Relaxed structures from a DFT study of the Si-terminated fluorite CoSi2(111) / 7 atomic planes of N-terminated rock-salt TaN(111) / Si-terminated fluorite CoSi2(111) junction

They can include metastable forms and reference structures, such as a clean host or a free molecule. Learned potentials proposed many of the starting structures, and made any amorphous part.

The stack (Co72N52Si144Ta39), relaxed in r2SCAN under constraints:
307
Lattice="11.2537 0 0 -5.6269 9.746 0 0 0 46" pbc="T T F"
Si -1.407 3.195 4.958
Si 2.345 3.195 4.958
Si 6.096 3.195 4.958
Si -3.282 6.443 4.958
Si 0.469 6.443 4.958
Si 4.22 6.443 4.958
Si -5.158 9.692 4.958
Si -1.407 9.692 4.958
Si 2.345 9.692 4.958
Co 0.469 2.112 5.73
Co 4.22 2.112 5.73
Co 7.971 2.112 5.73
Co -1.407 5.36 5.73
Co 2.345 5.36 5.73
Co 6.096 5.36 5.73
Co -3.282 8.609 5.73
Co 0.469 8.609 5.73
Co 4.22 8.609 5.73
Si 2.345 1.029 6.501
Si 6.096 1.029 6.501
Si 9.847 1.029 6.501
Si 0.469 4.277 6.501
Si 4.22 4.277 6.501
Si 7.971 4.277 6.501
Si -1.407 7.526 6.501
Si 2.345 7.526 6.501
Si 6.096 7.526 6.501
Si 0.469 2.112 8.032
Si 4.22 2.112 8.032
Si 7.971 2.112 8.032
Si -1.407 5.36 8.032
Si 2.345 5.36 8.032
Si 6.096 5.36 8.032
Si -3.282 8.609 8.032
Si 0.469 8.609 8.032
Si 4.22 8.609 8.032
Co 2.345 1.029 8.803
Co 6.096 1.029 8.803
Co 9.847 1.029 8.803
Co 0.469 4.277 8.803
Co 4.22 4.277 8.803
Co 7.971 4.277 8.803
Co -1.407 7.526 8.803
Co 2.345 7.526 8.803
Co 6.096 7.526 8.803
Si -1.407 3.195 9.575
Si 2.345 3.195 9.575
Si 6.096 3.195 9.575
Si -3.282 6.443 9.575
Si 0.469 6.443 9.575
Si 4.22 6.443 9.575
Si -5.158 9.692 9.575
Si -1.407 9.692 9.575
Si 2.345 9.692 9.575
Si 2.362 1.03 11.111
Si 6.089 1.012 11.108
Si 9.848 1 11.109
Si 0.478 4.285 11.109
Si 4.208 4.269 11.109
Si 7.961 4.258 11.101
Si -1.416 7.529 11.101
Si 2.339 7.525 11.102
Si 6.072 7.518 11.108
Co -1.394 3.164 11.855
Co 2.342 3.194 11.901
Co 6.073 3.174 11.866
Co -3.31 6.438 11.856
Co 4.19 6.433 11.877
Co 0.471 6.467 11.883
Co -5.138 9.682 11.865
Co -1.397 9.682 11.918
Co 2.336 9.672 11.888
Si -1.411 5.352 12.545
Si 7.958 2.097 12.621
Si 6.06 5.341 12.635
Si 4.218 8.595 12.637
Si 0.482 2.099 12.658
Si 4.209 2.113 12.689
Si 2.329 5.362 12.68
Si -3.275 8.591 12.651
Si 0.482 8.608 12.705
Si -1.383 3.143 14.12
Si 6.048 3.173 14.146
Si -3.338 6.438 14.118
Si -5.136 9.66 14.111
Si 2.36 3.242 14.186
Si 4.18 6.423 14.171
Si 0.495 6.477 14.162
Si -1.356 9.7 14.181
Si 2.344 9.688 14.179
Co -1.408 5.337 14.781
Co 7.964 2.11 14.914
Co 6.017 5.321 14.938
Co 4.265 8.623 14.929
Co 0.504 2.076 15.014
Co -3.266 8.564 15.041
Co 4.205 2.136 15.061
Co 2.283 5.397 15.082
Co 0.503 8.636 15.202
Si 7.96 4.296 15.312
Si 2.371 0.971 15.503
Si 9.811 1.041 15.522
Si 0.381 4.262 15.532
Si -1.381 7.405 15.472
Si 6.056 7.454 15.536
Si 6.134 1.083 15.647
Si 2.495 7.554 15.772
Si 4.177 4.284 15.883
Ta 0.48 0.26 17.377
Ta -2.15 9.05 17.449
Ta 2.047 5.425 17.52
Ta 2.891 2.245 17.629
Ta 0.899 8.597 17.703
Ta 7.992 3.871 17.78
N 3.582 4.208 17.772
N 2.462 7.34 17.783
N -3.848 8.618 18.222
N 1.039 1.88 18.329
N 0.329 4.915 18.319
N 7.085 0.505 18.407
N 4.12 0.999 18.352
N 9.333 2.658 18.408
N 6.261 3.353 18.406
N -2.802 5.683 18.403
N -0.806 7.869 18.356
N 4.536 9.452 18.42
N 5.431 6.431 18.535
Ta 7.184 6.926 19.199
Ta -0.236 3.162 19.417
Ta 8.855 0.859 19.509
Ta 5.057 4.62 19.471
Ta -0.92 6.055 19.465
Ta 4.157 7.762 19.523
Ta 5.73 1.672 19.562
N 4.316 2.906 20.503
N 2.681 8.81 20.589
N -0.728 1.467 20.705
N -1.531 4.502 20.7
N 6.616 5.147 20.709
N 3.596 5.911 20.659
N 5.819 8.147 20.713
N 7.525 2.108 20.773
N 0.5 6.716 20.811
N -2.517 7.333 20.78
N 1.326 3.628 20.889
N -0.234 9.717 20.88
N 2.308 0.639 21.026
Ta 1.02 1.812 21.832
Ta 3.309 4.135 21.821
Ta 4.055 1.335 21.934
Ta 9.302 2.866 21.876
Ta 6.13 3.279 21.883
Ta 2.203 7.246 21.92
Ta -0.77 8.136 21.897
Ta -3.793 8.594 21.949
Ta 4.422 9.481 21.876
Ta 7.314 0.314 21.963
Ta 0.216 4.985 22.01
Ta -3.07 5.689 21.992
Ta 5.394 6.433 21.984
N 2.679 2.452 23.125
N 4.84 4.69 23.111
N 1.996 5.42 23.146
N -1.256 5.936 23.059
N 4.007 7.625 23.126
N 0.977 8.398 23.128
N 0.525 0.225 23.227
N 8.859 1.036 23.152
N 5.865 1.564 23.175
N -0.374 3.155 23.187
N 7.87 3.869 23.203
N -2.053 9.281 23.192
N 7.17 6.962 23.276
Ta 6.477 5.261 24.325
Ta 5.739 8.067 24.324
Ta 1.386 3.639 24.358
Ta -0.308 9.45 24.407
Ta 7.34 2.193 24.592
Ta -1.547 4.553 24.594
Ta 2.402 0.598 24.664
Ta 10.445 1.386 24.663
Ta 3.42 5.979 24.667
N 0.998 1.914 25.353
N 9.178 2.708 25.373
N 5.192 6.408 25.404
N 7.03 0.465 25.548
N 6.115 3.43 25.471
N 3.143 4.194 25.473
N -2.952 5.659 25.504
N -0.796 7.87 25.53
N -3.796 8.692 25.545
N 4.458 9.428 25.549
N 4.041 1.142 25.584
N 0.164 4.872 25.6
N 2.289 7.194 25.839
Ta 4.408 2.944 26.252
Ta -2.583 7.333 26.324
Ta 2.742 9.077 26.345
Ta 0.467 6.548 26.437
Si 6.368 0.721 28.422
Si 10.198 0.754 28.443
Si 0.752 3.941 28.442
Si 2.646 0.731 28.517
Si 8.288 3.963 28.49
Si -1.116 7.208 28.52
Si 2.697 7.154 28.482
Si 6.373 7.24 28.489
Si 4.527 4.043 28.589
Co 2.656 9.364 28.853
Co 6.39 2.87 29.045
Co 0.794 6.135 28.965
Co -3.007 6.158 29.037
Co -1.104 2.89 29.126
Co 2.656 2.897 29.062
Co -1.108 9.38 29.143
Co 4.524 6.172 29.2
Co -4.854 9.405 29.154
Si 8.264 1.779 29.843
Si 0.791 1.827 29.9
Si 4.517 1.806 29.908
Si 2.627 5.047 29.898
Si -1.108 5.064 29.872
Si 6.417 5.061 29.885
Si -2.998 8.315 29.924
Si 0.79 8.31 29.86
Si 4.525 8.342 29.895
Si 2.651 9.389 31.34
Si -1.101 2.896 31.408
Si 2.65 2.895 31.395
Si 6.406 2.889 31.376
Si -2.979 6.14 31.387
Si 0.774 6.14 31.369
Si -4.848 9.4 31.436
Si -1.098 9.392 31.427
Si 4.528 6.147 31.452
Co 8.269 1.791 32.144
Co 0.792 8.306 32.144
Co 0.781 1.821 32.186
Co 4.53 1.817 32.177
Co 6.412 5.048 32.173
Co -1.101 5.069 32.161
Co 2.639 5.061 32.175
Co -2.969 8.299 32.189
Co 4.514 8.329 32.177
Si 2.657 0.728 32.938
Si 6.401 0.723 32.936
Si 10.15 0.742 32.938
Si 0.767 3.985 32.937
Si 4.525 3.979 32.944
Si 8.285 3.962 32.926
Si -1.086 7.226 32.942
Si 2.649 7.225 32.938
Si 6.396 7.222 32.935
Si 0.769 1.803 34.471
Si 4.52 1.803 34.471
Si 8.271 1.803 34.471
Si -1.107 5.052 34.471
Si 2.645 5.052 34.471
Si 6.396 5.052 34.471
Si -2.982 8.301 34.471
Si 0.769 8.301 34.471
Si 4.52 8.301 34.471
Co 2.645 0.72 35.243
Co 6.396 0.72 35.243
Co 10.147 0.72 35.243
Co 0.769 3.969 35.243
Co 4.52 3.969 35.243
Co 8.271 3.969 35.243
Co -1.107 7.218 35.243
Co 2.645 7.218 35.243
Co 6.396 7.218 35.243
Si -1.107 2.886 36.015
Si 2.645 2.886 36.015
Si 6.396 2.886 36.015
Si -2.982 6.135 36.015
Si 0.769 6.135 36.015
Si 4.52 6.135 36.015
Si -4.858 9.383 36.015
Si -1.107 9.383 36.015
Si 2.645 9.383 36.015
Si 2.645 0.72 37.545
Si 6.396 0.72 37.545
Si 10.147 0.72 37.545
Si 0.769 3.969 37.545
Si 4.52 3.969 37.545
Si 8.271 3.969 37.545
Si -1.107 7.218 37.545
Si 2.645 7.218 37.545
Si 6.396 7.218 37.545
Co -1.107 2.886 38.317
Co 2.645 2.886 38.317
Co 6.396 2.886 38.317
Co -2.982 6.135 38.317
Co 0.769 6.135 38.317
Co 4.52 6.135 38.317
Co -4.858 9.383 38.317
Co -1.107 9.383 38.317
Co 2.645 9.383 38.317
Si 0.769 1.803 39.088
Si 4.52 1.803 39.088
Si 8.271 1.803 39.088
Si -1.107 5.052 39.088
Si 2.645 5.052 39.088
Si 6.396 5.052 39.088
Si -2.982 8.301 39.088
Si 0.769 8.301 39.088
Si 4.52 8.301 39.088

The stack (Co72N52Si144Ta39), relaxed in r2SCAN under constraints:
307
Lattice="11.2537 0 0 -5.6269 9.746 0 0 0 46" pbc="T T F"
Si -1.407 3.195 4.958
Si 2.345 3.195 4.958
Si 6.096 3.195 4.958
Si -3.282 6.443 4.958
Si 0.469 6.443 4.958
Si 4.22 6.443 4.958
Si -5.158 9.692 4.958
Si -1.407 9.692 4.958
Si 2.345 9.692 4.958
Co 0.469 2.112 5.73
Co 4.22 2.112 5.73
Co 7.971 2.112 5.73
Co -1.407 5.36 5.73
Co 2.345 5.36 5.73
Co 6.096 5.36 5.73
Co -3.282 8.609 5.73
Co 0.469 8.609 5.73
Co 4.22 8.609 5.73
Si 2.345 1.029 6.501
Si 6.096 1.029 6.501
Si 9.847 1.029 6.501
Si 0.469 4.277 6.501
Si 4.22 4.277 6.501
Si 7.971 4.277 6.501
Si -1.407 7.526 6.501
Si 2.345 7.526 6.501
Si 6.096 7.526 6.501
Si 0.469 2.112 8.032
Si 4.22 2.112 8.032
Si 7.971 2.112 8.032
Si -1.407 5.36 8.032
Si 2.345 5.36 8.032
Si 6.096 5.36 8.032
Si -3.282 8.609 8.032
Si 0.469 8.609 8.032
Si 4.22 8.609 8.032
Co 2.345 1.029 8.803
Co 6.096 1.029 8.803
Co 9.847 1.029 8.803
Co 0.469 4.277 8.803
Co 4.22 4.277 8.803
Co 7.971 4.277 8.803
Co -1.407 7.526 8.803
Co 2.345 7.526 8.803
Co 6.096 7.526 8.803
Si -1.407 3.195 9.575
Si 2.345 3.195 9.575
Si 6.096 3.195 9.575
Si -3.282 6.443 9.575
Si 0.469 6.443 9.575
Si 4.22 6.443 9.575
Si -5.158 9.692 9.575
Si -1.407 9.692 9.575
Si 2.345 9.692 9.575
Si 2.365 1.029 11.105
Si 6.091 1.01 11.109
Si 9.842 1.016 11.108
Si 0.474 4.287 11.111
Si 4.207 4.271 11.11
Si 7.963 4.262 11.099
Si -1.404 7.525 11.111
Si 2.336 7.524 11.1
Si 6.077 7.517 11.109
Co -1.401 3.182 11.861
Co 2.341 3.2 11.895
Co 6.075 3.175 11.86
Co -3.296 6.437 11.853
Co 4.188 6.434 11.885
Co 0.478 6.458 11.897
Co -5.149 9.688 11.85
Co -1.391 9.68 11.917
Co 2.339 9.673 11.885
Si 0.469 2.105 12.638
Si 7.96 2.098 12.617
Si 6.074 5.348 12.613
Si -1.405 5.362 12.596
Si -3.279 8.595 12.633
Si 4.218 8.599 12.632
Si 4.209 2.103 12.679
Si 2.329 5.36 12.698
Si 0.483 8.605 12.712
Si -1.402 3.172 14.127
Si 6.058 3.174 14.134
Si -3.306 6.444 14.125
Si -5.154 9.673 14.094
Si 2.34 3.21 14.167
Si 4.195 6.436 14.169
Si 0.488 6.473 14.192
Si -1.36 9.676 14.206
Si 2.358 9.691 14.175
Co 7.957 2.106 14.905
Co 6.046 5.34 14.894
Co -1.401 5.373 14.862
Co 4.263 8.614 14.933
Co 0.472 2.096 14.974
Co -3.283 8.572 14.951
Co 4.204 2.126 15.058
Co 2.311 5.364 15.136
Co 0.536 8.613 15.18
Si 7.959 4.295 15.342
Si 2.35 0.955 15.452
Si 9.827 1.037 15.523
Si 6.095 7.483 15.529
Si 6.111 1.073 15.613
Si 0.388 4.268 15.551
Si 4.233 4.277 15.647
Si -1.397 7.504 15.582
Si 2.492 7.536 15.773
Ta 0.563 0.208 17.515
Ta 3.001 2.279 17.582
Ta 2.094 5.426 17.596
Ta 0.873 8.657 17.662
Ta 8.018 3.976 17.819
N 2.444 7.393 17.808
N 3.425 4.14 18.168
N 1.126 1.919 18.28
N 0.344 4.958 18.334
N 7.113 0.552 18.434
N 9.347 2.719 18.404
N -2.747 5.763 18.44
N -3.697 8.775 18.42
N 4.19 1.153 18.497
N 6.291 3.448 18.492
N 5.425 6.498 18.495
N -0.688 7.947 18.514
N 4.55 9.477 18.455
Ta -4.059 7.043 19.246
Ta 5.88 1.763 19.438
Ta -0.871 6.092 19.367
Ta 4.157 7.669 19.402
Ta -0.198 3.127 19.48
Ta 8.909 1.028 19.555
Ta 4.963 4.72 19.633
Ta -2.01 9.208 19.653
N -0.561 1.408 20.608
N 3.459 6.05 20.591
N -2.462 7.413 20.644
N -1.437 4.563 20.727
N 7.532 2.165 20.821
N 4.618 2.978 20.776
N 6.631 5.215 20.787
N 5.818 8.128 20.772
N 2.83 8.955 20.77
N 5.349 0.074 20.922
N 2.473 0.704 20.867
N 1.404 3.667 20.889
N 0.481 6.728 20.891
Ta 1.091 1.799 21.776
Ta 9.339 2.798 21.835
Ta 3.311 4.309 21.902
Ta -2.987 5.874 21.928
Ta 5.264 6.418 21.89
Ta 4.574 9.588 21.876
Ta 0.308 4.967 22.016
Ta 2.218 7.326 21.996
Ta -0.82 7.987 22.034
Ta -3.616 8.68 22.04
Ta 7.197 0.422 22.132
Ta 4.167 1.42 22.132
Ta 6.312 3.253 22.151
N 8.955 0.986 23.078
N 2.682 2.46 23.144
N -1.208 6.094 23.084
N 4.072 7.73 23.13
N 0.619 0.236 23.203
N -0.299 3.142 23.167
N 8.024 4.128 23.204
N 4.966 4.693 23.238
N 1.924 5.537 23.194
N 7.015 6.919 23.211
N 0.991 8.427 23.228
N -1.993 9.316 23.273
N 5.933 1.67 23.367
Ta 1.426 3.746 24.36
Ta 5.78 8.153 24.414
Ta -0.243 9.672 24.356
Ta 3.533 5.869 24.465
Ta -0.868 1.594 24.633
Ta -1.732 4.805 24.569
Ta 6.458 5.19 24.559
Ta 2.336 0.678 24.705
N 0.982 1.96 25.378
N 5.298 6.533 25.431
N 9.189 2.823 25.515
N 3.063 4.243 25.537
N 0.099 4.916 25.455
N -3.761 8.691 25.514
N 4.575 9.547 25.498
N 4.006 1.164 25.628
N -2.98 5.846 25.575
N -0.716 7.921 25.639
N 6.048 3.537 25.701
N 2.43 7.164 25.765
N 7.077 0.475 26.188
Ta 0.584 6.568 26.286
Ta 7.468 2.443 26.42
Ta 4.203 2.949 26.354
Ta 2.981 8.927 26.375
Ta -2.451 7.565 26.522
Si 6.859 0.324 28.183
Si 3.227 0.363 28.389
Si 10.749 0.374 28.382
Si 1.329 3.582 28.379
Si 3.213 6.792 28.38
Si 8.899 3.607 28.466
Si -0.613 6.799 28.535
Si 6.908 6.817 28.482
Si 5.138 3.659 28.601
Co 3.193 9.004 28.82
Co 3.238 2.53 28.919
Co 6.995 2.461 28.915
Co 1.322 5.763 28.94
Co -4.265 9.007 28.98
Co -0.573 8.996 29.033
Co -0.515 2.504 29.089
Co -2.466 5.763 29.071
Co 5.053 5.778 29.137
Si 1.379 1.435 29.805
Si 5.096 1.413 29.815
Si 8.843 1.394 29.799
Si -0.535 4.672 29.843
Si 3.156 4.678 29.841
Si 1.335 7.93 29.793
Si 5.074 7.962 29.807
Si 6.973 4.661 29.859
Si -2.441 7.936 29.892
Si 3.221 2.519 31.309
Si 6.982 2.501 31.326
Si 1.331 5.768 31.316
Si -4.289 9.018 31.324
Si -0.537 9.01 31.343
Si 3.207 9.01 31.277
Si -0.529 2.507 31.362
Si -2.417 5.76 31.376
Si 5.081 5.769 31.394
Co 1.363 1.427 32.099
Co 5.098 1.434 32.087
Co 8.843 1.41 32.091
Co -0.538 4.681 32.115
Co 3.194 4.678 32.115
Co 6.959 4.663 32.12
Co -2.416 7.931 32.135
Co 1.346 7.934 32.079
Co 5.084 7.955 32.094
Si 6.965 0.344 32.875
Si 3.229 0.351 32.876
Si 10.726 0.361 32.874
Si 1.332 3.589 32.875
Si 5.077 3.591 32.882
Si 8.841 3.579 32.879
Si -0.529 6.849 32.88
Si 6.952 6.844 32.874
Si 3.213 6.853 32.87
Si 1.334 1.423 34.408
Si 5.085 1.423 34.408
Si 8.836 1.423 34.408
Si -0.542 4.672 34.408
Si 3.21 4.672 34.408
Si 6.961 4.672 34.408
Si -2.417 7.921 34.408
Si 1.334 7.921 34.408
Si 5.085 7.921 34.408
Co 3.21 0.34 35.18
Co 6.961 0.34 35.18
Co 10.712 0.34 35.18
Co 1.334 3.589 35.18
Co 5.085 3.589 35.18
Co 8.836 3.589 35.18
Co -0.542 6.838 35.18
Co 3.21 6.838 35.18
Co 6.961 6.838 35.18
Si -0.542 2.506 35.952
Si 3.21 2.506 35.952
Si 6.961 2.506 35.952
Si -2.417 5.755 35.952
Si 1.334 5.755 35.952
Si 5.085 5.755 35.952
Si -4.293 9.003 35.952
Si -0.542 9.003 35.952
Si 3.21 9.003 35.952
Si 3.21 0.34 37.482
Si 6.961 0.34 37.482
Si 10.712 0.34 37.482
Si 1.334 3.589 37.482
Si 5.085 3.589 37.482
Si 8.836 3.589 37.482
Si -0.542 6.838 37.482
Si 3.21 6.838 37.482
Si 6.961 6.838 37.482
Co -0.542 2.506 38.254
Co 3.21 2.506 38.254
Co 6.961 2.506 38.254
Co -2.417 5.755 38.254
Co 1.334 5.755 38.254
Co 5.085 5.755 38.254
Co -4.293 9.003 38.254
Co -0.542 9.003 38.254
Co 3.21 9.003 38.254
Si 1.334 1.423 39.025
Si 5.085 1.423 39.025
Si 8.836 1.423 39.025
Si -0.542 4.672 39.025
Si 3.21 4.672 39.025
Si 6.961 4.672 39.025
Si -2.417 7.921 39.025
Si 1.334 7.921 39.025
Si 5.085 7.921 39.025

The stack (Co72N52Si144Ta39), relaxed in r2SCAN under constraints:
307
Lattice="11.2537 0 0 -5.6269 9.746 0 0 0 46" pbc="T T F"
Si -1.407 3.195 4.958
Si 2.345 3.195 4.958
Si 6.096 3.195 4.958
Si -3.282 6.443 4.958
Si 0.469 6.443 4.958
Si 4.22 6.443 4.958
Si -5.158 9.692 4.958
Si -1.407 9.692 4.958
Si 2.345 9.692 4.958
Co 0.469 2.112 5.73
Co 4.22 2.112 5.73
Co 7.971 2.112 5.73
Co -1.407 5.36 5.73
Co 2.345 5.36 5.73
Co 6.096 5.36 5.73
Co -3.282 8.609 5.73
Co 0.469 8.609 5.73
Co 4.22 8.609 5.73
Si 2.345 1.029 6.501
Si 6.096 1.029 6.501
Si 9.847 1.029 6.501
Si 0.469 4.277 6.501
Si 4.22 4.277 6.501
Si 7.971 4.277 6.501
Si -1.407 7.526 6.501
Si 2.345 7.526 6.501
Si 6.096 7.526 6.501
Si 0.469 2.112 8.032
Si 4.22 2.112 8.032
Si 7.971 2.112 8.032
Si -1.407 5.36 8.032
Si 2.345 5.36 8.032
Si 6.096 5.36 8.032
Si -3.282 8.609 8.032
Si 0.469 8.609 8.032
Si 4.22 8.609 8.032
Co 2.345 1.029 8.803
Co 6.096 1.029 8.803
Co 9.847 1.029 8.803
Co 0.469 4.277 8.803
Co 4.22 4.277 8.803
Co 7.971 4.277 8.803
Co -1.407 7.526 8.803
Co 2.345 7.526 8.803
Co 6.096 7.526 8.803
Si -1.407 3.195 9.575
Si 2.345 3.195 9.575
Si 6.096 3.195 9.575
Si -3.282 6.443 9.575
Si 0.469 6.443 9.575
Si 4.22 6.443 9.575
Si -5.158 9.692 9.575
Si -1.407 9.692 9.575
Si 2.345 9.692 9.575
Si 2.366 1.032 11.111
Si 6.092 1.01 11.109
Si 9.844 1.017 11.107
Si 0.475 4.291 11.11
Si 4.204 4.277 11.11
Si 7.963 4.265 11.11
Si -1.402 7.528 11.113
Si 2.337 7.522 11.101
Si 6.076 7.521 11.111
Co 6.072 3.179 11.849
Co -3.295 6.439 11.848
Co -5.149 9.692 11.85
Co -1.399 3.186 11.858
Co 2.341 3.204 11.89
Co 4.19 6.437 11.889
Co 0.478 6.459 11.9
Co -1.39 9.683 11.915
Co 2.343 9.672 11.88
Si 0.467 2.109 12.643
Si 7.959 2.104 12.602
Si 6.081 5.349 12.619
Si -1.41 5.362 12.603
Si -3.279 8.593 12.633
Si 4.218 8.602 12.639
Si 4.212 2.109 12.681
Si 2.331 5.365 12.702
Si 0.486 8.607 12.71
Si -1.419 3.193 14.139
Si 6.075 3.192 14.134
Si -3.303 6.418 14.136
Si -5.153 9.678 14.094
Si 2.337 3.217 14.158
Si 4.206 6.441 14.175
Si 0.484 6.475 14.197
Si -1.357 9.68 14.201
Si 2.362 9.695 14.169
Co 7.952 2.124 14.865
Co 6.071 5.338 14.896
Co -1.41 5.37 14.867
Co -3.282 8.572 14.939
Co 4.27 8.622 14.948
Co 0.475 2.103 14.974
Co 4.198 2.137 15.05
Co 2.314 5.366 15.146
Co 0.537 8.621 15.176
Si 2.353 0.951 15.432
Si 9.806 1.062 15.52
Si 7.967 4.283 15.542
Si 6.103 7.476 15.545
Si 6.12 1.097 15.596
Si 0.378 4.273 15.56
Si 4.258 4.29 15.63
Si -1.405 7.495 15.58
Si 2.491 7.541 15.765
Ta 0.526 0.203 17.445
Ta 2.944 2.316 17.53
Ta 2.055 5.448 17.608
Ta 0.88 8.689 17.636
N 2.421 7.415 17.812
N 1.071 1.943 18.234
N 3.351 4.147 18.217
N 7.104 0.583 18.437
N 0.305 4.995 18.368
N -3.725 8.817 18.399
N 4.538 9.497 18.447
N 4.108 1.181 18.488
N 9.304 2.783 18.476
N 6.235 3.473 18.531
N -2.79 5.789 18.504
N 5.395 6.514 18.506
N -0.7 7.981 18.472
Ta 8.003 4.037 19.177
Ta 5.799 1.751 19.332
Ta -0.894 6.216 19.303
Ta -4.125 7.17 19.281
Ta 4.116 7.713 19.425
Ta 8.946 1.054 19.548
Ta -0.138 3.087 19.465
Ta 4.869 4.793 19.591
Ta -2.059 9.247 19.706
N 3.364 6.046 20.542
N -0.525 1.373 20.578
N -2.486 7.377 20.635
N 7.537 2.292 20.736
N -1.521 4.499 20.692
N 4.595 3.003 20.807
N 6.671 5.152 20.771
N 5.783 8.147 20.774
N 2.821 8.969 20.781
N 5.291 0.088 20.859
N 2.426 0.709 20.906
N 1.375 3.68 20.889
N 0.42 6.715 20.902
Ta 1.026 1.841 21.83
Ta 5.211 6.419 21.841
Ta 9.394 2.708 21.872
Ta 3.221 4.359 21.933
Ta 0.288 5.006 22.044
Ta -2.97 5.913 22.015
Ta 2.304 7.209 21.981
Ta -0.892 7.984 22.01
Ta -3.639 8.662 22.024
Ta 4.472 9.662 21.957
Ta 7.021 0.495 22.072
Ta 4.162 1.433 22.104
Ta 6.286 3.313 22.144
N 2.684 2.478 23.143
N -1.237 6.053 23.076
N 0.962 8.457 23.105
N 0.593 0.223 23.244
N 8.89 1.028 23.208
N -0.246 3.155 23.2
N 5.024 4.773 23.223
N 6.963 6.924 23.212
N 4.063 7.729 23.153
N 8.011 4.062 23.254
N 1.833 5.578 23.276
N -1.994 9.35 23.269
N 5.662 1.726 23.438
Ta 7.499 2.089 24.388
Ta 1.559 3.754 24.379
Ta 3.569 5.822 24.433
Ta -0.145 9.613 24.433
Ta 5.763 8.152 24.483
Ta 2.41 0.653 24.729
Ta -0.703 1.551 24.725
Ta -1.643 4.672 24.683
Ta 6.511 5.165 24.693
N 1.074 1.973 25.436
N 9.284 2.813 25.425
N 3.232 4.16 25.52
N 0.142 4.902 25.514
N 5.327 6.506 25.472
N -3.777 8.69 25.518
N 7.095 0.429 25.594
N 6.256 3.462 25.579
N -2.94 5.8 25.584
N -0.726 7.914 25.605
N 4.568 9.504 25.566
N 4.029 1.106 25.698
N 2.483 7.114 26.122
Ta 4.512 2.907 26.265
Ta 0.53 6.549 26.385
Ta 2.85 9.056 26.361
Ta -2.453 7.515 26.477
Si 2.839 6.868 28.131
Si 6.514 0.453 28.393
Si 10.354 0.479 28.41
Si 0.906 3.652 28.415
Si 2.81 0.429 28.456
Si 8.429 3.658 28.477
Si -0.961 6.864 28.521
Si 6.511 6.929 28.464
Si 4.664 3.745 28.624
Co 2.811 9.099 28.825
Co 0.967 5.853 28.919
Co 2.798 2.594 29.038
Co -2.863 5.859 29.032
Co -0.951 2.602 29.102
Co 6.528 2.585 29.054
Co 4.635 5.894 29.11
Co -4.687 9.097 29.067
Co -0.967 9.06 29.053
Si 8.412 1.501 29.817
Si -0.944 4.763 29.839
Si 2.764 4.777 29.85
Si 0.968 8.009 29.791
Si 4.657 8.047 29.823
Si 0.941 1.525 29.851
Si 4.657 1.488 29.86
Si 6.545 4.785 29.855
Si -2.849 8.015 29.903
Si 0.928 5.857 31.315
Si 2.798 9.101 31.288
Si -0.951 2.603 31.38
Si 2.796 2.605 31.358
Si 6.55 2.601 31.36
Si -2.833 5.845 31.363
Si 4.665 5.864 31.381
Si -4.705 9.104 31.369
Si -0.946 9.091 31.361
Co 0.93 1.518 32.138
Co 4.673 1.512 32.129
Co 8.419 1.505 32.111
Co -0.947 4.781 32.121
Co 2.787 4.773 32.13
Co 6.546 4.766 32.136
Co -2.824 8.009 32.15
Co 0.941 8.018 32.091
Co 4.661 8.04 32.117
Si 2.804 0.432 32.893
Si 6.549 0.429 32.889
Si 10.297 0.446 32.893
Si 0.919 3.69 32.89
Si 4.667 3.682 32.898
Si 8.429 3.678 32.882
Si -0.936 6.94 32.895
Si 2.798 6.937 32.887
Si 6.537 6.938 32.888
Si 0.916 1.516 34.425
Si 4.667 1.516 34.425
Si 8.418 1.516 34.425
Si -0.96 4.765 34.425
Si 2.792 4.765 34.425
Si 6.543 4.765 34.425
Si -2.835 8.014 34.425
Si 0.916 8.014 34.425
Si 4.667 8.014 34.425
Co 2.792 0.433 35.197
Co 6.543 0.433 35.197
Co 10.294 0.433 35.197
Co 0.916 3.682 35.197
Co 4.667 3.682 35.197
Co 8.418 3.682 35.197
Co -0.96 6.931 35.197
Co 2.792 6.931 35.197
Co 6.543 6.931 35.197
Si -0.96 2.599 35.969
Si 2.792 2.599 35.969
Si 6.543 2.599 35.969
Si -2.835 5.848 35.969
Si 0.916 5.848 35.969
Si 4.667 5.848 35.969
Si -4.711 9.096 35.969
Si -0.96 9.096 35.969
Si 2.792 9.096 35.969
Si 2.792 0.433 37.499
Si 6.543 0.433 37.499
Si 10.294 0.433 37.499
Si 0.916 3.682 37.499
Si 4.667 3.682 37.499
Si 8.418 3.682 37.499
Si -0.96 6.931 37.499
Si 2.792 6.931 37.499
Si 6.543 6.931 37.499
Co -0.96 2.599 38.271
Co 2.792 2.599 38.271
Co 6.543 2.599 38.271
Co -2.835 5.848 38.271
Co 0.916 5.848 38.271
Co 4.667 5.848 38.271
Co -4.711 9.096 38.271
Co -0.96 9.096 38.271
Co 2.792 9.096 38.271
Si 0.916 1.516 39.042
Si 4.667 1.516 39.042
Si 8.418 1.516 39.042
Si -0.96 4.765 39.042
Si 2.792 4.765 39.042
Si 6.543 4.765 39.042
Si -2.835 8.014 39.042
Si 0.916 8.014 39.042
Si 4.667 8.014 39.042
